First-principles data

1. monoclinic As<sub>3</sub>NS<sub>4</sub>Br<sub>2</sub> in No. 8: r²SCAN+D4 volume 26.7 Å^3/atom
2. U5CAs2S2 in C2/m: r2SCAN ρ 10.64 g/cm3, energy above the convex hull of competing phases 64 meV atom⁻¹, cohesive energy per atom 5.84 eV atom⁻¹, DOS at the Fermi level 0.60 per eV per atom
3. GdFeO3-type BiMnO<sub>3</sub>: r2SCAN ρ 8.58 g/cm3, cohesive energy per atom 4.47 eV atom⁻¹ [lab value: BiMnO3 (perovskite): density = 8.43 g/cm³ (from unit-cell volume)]
4. orthorhombic Cs<sub>2</sub>PtSb<sub>2</sub> in No. 63: HSEsol theoretical VBM–CBM gap 0.00 eV
5. orthorhombic Rb<sub>2</sub>CuTaS<sub>4</sub> in No. 70: HSE06 enthalpy of formation -1.23 eV atom⁻¹
6. triclinic Y<sub>3</sub>AuO<sub>6</sub> in No. 2, no spin: r2SCAN enthalpy of formation -3.00 eV atom⁻¹
7. orthorhombic CsKPt in No. 62: HSE06 theoretical minimum direct band gap 2.24 eV
8. LiLuTe2 in P63mc: r²SCAN+rVV10 volume 27.5 Å^3/atom
9. orthorhombic AgAu<sub>2</sub>Zn in No. 59: r2SCAN shear elastic modulus 15 GPa, Young's modulus 45 GPa
10. trigonal Ce<sub>2</sub>O<sub>3</sub> in No. 164: r²SCAN+U theoretical minimum direct band gap 1.33 eV [lab value: band gap = 2.4 eV]
11. trigonal Li<sub>2</sub>Si<sub>3</sub>C<sub>3</sub> in No. 156: r2SCAN volume 12.0 Å^3/atom
12. monoclinic ordered Ge<sub>0.5</sub>Si<sub>0.5</sub>HCl<sub>3</sub> in No. 8: r²SCAN+rVV10 theoretical VBM–CBM gap 5.27 eV